Calculated properties

Within DFT-r2SCAN, Cs$_2$MgSn (Cmcm, #63) (NM calculation) is found to have a density of 3.53 g/cm³ and a cohesive energy of 1.83 eV/atom. Within DFT-r2SCAN, Pd$_6$BeZn$_2$Tl (P4/nmm, #129) is found to have a density of 11.33 g/cm³, an energy above competing phases of 12 meV/atom, a cohesive energy of 3.80 eV/atom and a states at Fermi level of 0.29 per eV per atom. Within DFT-r2SCAN, ZnAl$_2$TiN$_4$ (P3m1, #156) is found to have a density of 4.41 g/cm³ and a cohesive energy of 5.38 eV/atom. Within DFT-r2SCAN, TiPd$_2$ (I4/mmm, #139) is found to have a density of 9.48 g/cm³, an energy above competing phases of -11 meV/atom, a cohesive energy of 4.94 eV/atom and a states at Fermi level of 0.65 per eV per atom. Within DFT-PBE, MnFeAs (P-62m) is found to have a density of 7.90 g/cm³, an energy above competing phases of -16 meV/atom, a cohesive energy of 4.11 eV/atom and a states at Fermi level of 0.37 per eV per atom. Ba$_3$AlS$_4$Cl (Pnma, #62) was studied in r2SCAN+rVV10, where its density equals 4.06 g/cm³, its energy above competing phases equals -37 meV/atom and its cohesive energy equals 5.01 eV/atom. SrMn$_2$O$_4$ (P2$_1$/m, #11) was studied in r2SCAN+rVV10, where its density equals 5.44 g/cm³, its energy above competing phases equals 62 meV/atom and its cohesive energy equals 5.34 eV/atom. Within r2SCAN+D4, SCl$_2$·H$_2$O (P2$_1$, #4) is found to have a density of 1.78 g/cm³ and an energy above competing phases of 134 meV/atom. Hg$_3$AsS$_4$F (P6$_3$mc, #186) was studied in DFT-r2SCAN, where its density equals 6.17 g/cm³, its energy above competing phases equals 89 meV/atom and its cohesive energy equals 2.32 eV/atom. Zr$_5$SnSb$_3$ (Cmcm, #63) was studied in DFT-r2SCAN, where its density equals 7.79 g/cm³, its energy above competing phases equals 5 meV/atom, its cohesive energy equals 5.13 eV/atom and its states at Fermi level equals 0.60 per eV per atom. TaNbBe$_4$ (Immm, #71) was studied in DFT-r2SCAN, where its density equals 7.47 g/cm³, its energy above competing phases equals 26 meV/atom, its cohesive energy equals 5.15 eV/atom and its states at Fermi level equals 0.32 per eV per atom. LiMgBN$_2$ (I$\bar{4}$m2, #119) was studied in DFT-r2SCAN, where its density equals 1.85 g/cm³, its energy above competing phases equals -17 meV/atom and its cohesive energy equals 4.89 eV/atom. Experiment gives LiMgBN2 (tetragonal) a density of 1.81 g/cm³ (X-ray density). Within DFT-r2SCAN, KLaTc$_2$O$_6$ (Pmma, #51) is found to have a density of 6.28 g/cm³, an energy above competing phases of -66 meV/atom and a cohesive energy of 5.76 eV/atom. Within r2SCAN+U, Sr3Mn3Mo2O12 (P1) is found to have a density of 5.43 g/cm³ and an energy above competing phases of 56 meV/atom. Cr$_4$Si$_3$F$_{24}$ (R$\bar{3}$, #148) was studied in r2SCAN+U+rVV10, where its density equals 3.67 g/cm³ and its energy above competing phases equals 54 meV/atom. Within r2SCAN+rVV10, CuAl$_2$Se$_3$Br (Cm, #8) is found to have a density of 4.29 g/cm³, an energy above competing phases of 25 meV/atom and a cohesive energy of 3.91 eV/atom.